Simulation summary

ReO3-type calcium zirconium hexafluoride by full matrix elements in PBEsol, on HSE06's bands => mobility of holes computed using the full matrix elements 0.5 cm²/(V s)
orthorhombic GaGd3O (100) surface (Pnma, #62) by r²SCAN => vacuum work function 2.9 eV
tetragonal Bi4Hf5 (I4/m, #87) by r²SCAN => E_f -0.2 eV atom⁻¹
NiC2O4 (P21/c) by Boltzmann equation in r²SCAN+U (remark: without scattering by spins) => ratio of the largest to the smallest principal lattice thermal conductivity at room temperature in r2SCAN with a Hubbard U correction 2.59, lattice thermal conductivity κ_l along the lowest-conductivity direction, calculated with r²SCAN+U at room temperature 5.07 W m⁻¹ K⁻¹, κ_l,avg (300 K, phonon BTE, r2SCAN+U) 8.06 W m⁻¹ K⁻¹
cubic MoSc (Pm-3m, #221) by r²SCAN => net magnetic moment μ 0.0 μB/atom
NbRu3C (Pm-3m) by r²SCAN => D_calc 10.36 g cm⁻³, energy relative to competing phases 207 meV/atom, atomisation energy per atom 6.63 eV atom⁻¹, N(E_F) 0.70 per eV per atom
tetragonal Ga6PdLa (P4/mmm, #123) by Meep, on r²SCAN => extinction ratio of the wire grid at 193 nm 12.0 dB, 193 nm transmittance as a wire-grid polarizer 28 %
BeAl2SiN4 (Pc) by DD-RSH-CAM => calculated electronic band gap 7.4 eV